First-principles data

Formula	Space group	Case	Method	Remark	Result	experimental value
Bi2Te3	R-3m, no. 166	-	Meep, on r2SCAN with the gap of HSE06	-	wire-grid PER at 193 nm 9.7 dB; transmission of the wire grid at 193 nm 25 %	-
Mg3V2O8	R-3m	-	Boltzmann equation in the hybrid HSE06	-	κC/(κP + κC) at 300 K (phonon BTE, HSE06) 7.14 %; maximum-to-minimum directional phonon thermal conductivity ratio at 300 K from HSE06 1.3; κL along the lowest-κL direction (HSE06, 300 K) 6.52 W/m·K; average frequency-normalised phonon broadening at 300 K at the HSE06 level 1.9 %; average κL at 300 K (HSE06, BTE) 7.14 W/m·K	-
K3Na2AlGe2S8	P1	-	HSE06	-	computed direct band gap 3.73 eV	-
Cs2ZnPb	P4_2/m, no. 84	(100) slab	r2SCAN	-	surface energy 0.24 J/m^2	-
LiAlW4Si7N16	R3m, no. 160	-	r2SCAN	-	formation energy from the elements -1.14 eV atom⁻¹	-
PdBe4B	R3m	-	r2SCAN	-	formation energy from the elements -0.16 eV atom⁻¹	-
ZrNb2C3	Immm, no. 71	-	PBEsol	-	electron-phonon-coupling-weighted log-average phonon energy 32.5 meV; clean-limit London penetration depth 41 nm; coherence length ξ of the defect-free superconductor 101 nm; relative spread of the superconducting gap Δk across the Fermi surface 25 %; product λ⟨ω²⟩ of EPC constant and mean square phonon frequency 1243 meV²	-
ordered SnTe0.25Se0.75	Pm, no. 6	temperature: 900, bands: hse06, carriers: electrons, doping: 19	perturbation theory (r2SCAN)	-	electronic contribution to the dielectric constant as entered in AMSET 16.8	-
BeGaBO4	R-3	-	r2SCAN	-	lattice thermal conductivity κa at 300 K from r2SCAN BTE calculations 11.35 W/m·K; lattice thermal cond. κ_latt ∥ b (T = 300 K, r2SCAN, Boltzmann eq.) 11.35 W/m·K; c-axis κ_lat at 300 K from first-principles Boltzmann transport (r²SCAN) 16.84 W/m·K; phonon mean free path at which the normalized cumulative κL reaches 0.5 (BTE with r2SCAN, T = 300 K) 105.1 nm; isotopically pure average lattice thermal conductivity at 300 K (r2SCAN, BTE) 13.31 W/m·K; four-phonon contribution to the total scattering rate of heat-carrying phonons at 300 K (BTE, r2SCAN) 2.9 %	-
YCo4Sn3Sb9	Cm	-	r2SCAN+rVV10	-	volume per atom 21.9 Å3/atom	-
NiGeTe	Pbca	-	r2SCAN	-	bulk modulus B 97 GPa	-
LiTiO2	I41/amd	-	r2SCAN	-	average 700–1350 nm optical absorption per particle volume for a small spherical nanoparticle in water 10.3 μm² per μm³; average 400–700 nm optical absorption per particle volume for a small spherical nanoparticle in water 38.3 μm² per μm³	-
MgHg2	P6_222, no. 180	-	r2SCAN	-	magnetic moment 0.00 μ_B/atom	-
rock-salt YTe	Fm-3m, no. 225	-	r2SCAN+rVV10	-	mass per unit volume 6.22 g/cm³; decomposition energy (negative if stable) 35 meV/atom; cohesive energy per atom 4.97 eV atom⁻¹; DOS(EF) 0.56 per eV per atom	-
Lu2CrTh3O12	P-42m, no. 111	-	HSE06	-	computed band gap 3.41 eV	-
cubic KTaO3	-	-	G0W0 from r2SCAN, with spin-orbit coupling where it matters, averaged at 300 K, over all directions	-	average electron effective mass me* from G0W0 0.47 mₑ	-
KTe2	Imm2, no. 44	-	r2SCAN+rVV10	-	mass per unit volume 4.30 g/cm³; decomposition energy (negative if stable) 48 meV/atom; cohesive energy per atom 2.63 eV atom⁻¹; DOS(EF) 0.24 per eV per atom	-
Lu4Sc9Si2S11	P-1	(1-14) surface	r2SCAN	-	work function φ 2.85 eV	-
LiAuGe2Cl6	Pa-3, no. 205	-	r2SCAN	-	bulk modulus B 12 GPa	-
Cu5ZnSi	P4/mmm, no. 123	-	r2SCAN	-	magnetic moment 0.00 μ_B/atom	-
Rb2ZnAlAs2I	I-4m2	-	r2SCANh	-	magnetic moment 0.00 μ_B/atom	-
TeSeO4	Pbam, no. 55	-	HSE06+D3	-	computed direct band gap 4.54 eV; mass per unit volume 5.09 g/cm³; decomposition energy (negative if stable) 36 meV/atom	TeSeO4 (Cc): density = 4.927 g/cm³ (X-ray diffraction)
TaSiTe	P4/nmm, no. 129	spin-orbit: if heavy	the Boltzmann equation for a metal (on r2SCAN's electron-phonon coupling, with PBEsol's spin-orbit correction)	-	intrinsic (phonon-limited) resistivity ρe-ph at T = 300 K (r²SCAN plus SOC correction, if any) 38.88 uOhm cm; phonon-limited resistivity along the most conductive direction at 300 K 28.13 uOhm cm; resistivity anisotropy ρ_max/ρ_min 5.85; conduction-electron mean free path at 300 K calculated with r2SCAN plus any correction for spin-orbit interaction 6.5 nm; electron Drude lifetime τD at T = 300 K from r2SCAN, with spin–orbit correction if any 12.8 fs; electrical resistivity of a square nanowire 8 nm wide at 300 K (r2SCAN, with any SOC correction) 45.0 uOhm cm	-
Cs4BaP	P4/nmm, no. 129	(103) slab	r2SCAN	perhaps lowered by a distortion	surface energy 0.11 J/m^2	-